Computed values

At the r2SCAN+rVV10 level, polar orthorhombic (Pca21) Hf0.5Zr0.5O2 with Mg on 3.12% of the cation sites and Ta on 6.25% of the cation sites (zero stress, one Zr15Hf14Ta2MgO64 special quasirandom structure (SQS)) shows an average Born effective charge of Ta of 6.23 e, an average Born effective charge of Hf of 5.25 e, an average Born effective charge of Zr of 5.34 e, an average Born effective charge of Mg of 2.41 e and an average Born effective charge of O of -2.63 e.